First-principles data

HSE06 hybrid DFT gives fluorine at the oxygen position (site 2 of 2) in tetragonal Cs4O5At (#79) (1-in-15 replacement) (remark: doubtful: it includes the strain energy of another functional's geometry) a substitution energy of -3.85 eV.
HSE06 hybrid DFT predicts that antimony at the germanium position (site 6 of 8) in monoclinic SnGe2 (#8) (1-in-24 replacement) (remark: doubtful: it includes the strain energy of another functional's geometry) has a substitution energy of 0.56 eV.
r2SCAN+rVV10 predicts that iron at the copper position (next to 3 Ag and 9 Cu) in rhombohedral Ag3Cu2 (#166) (1-in-16 replacement) (remark: doubtful: it includes the strain energy of another functional's geometry) has a substitution energy of 0.68 eV.
vdW-DF2 predicts that strontium at the yttrium position in tetragonal YAg2Si2 (#139) (1-in-5 replacement) (remark: doubtful: it includes the strain energy of another functional's geometry) has a substitution energy of -0.19 eV.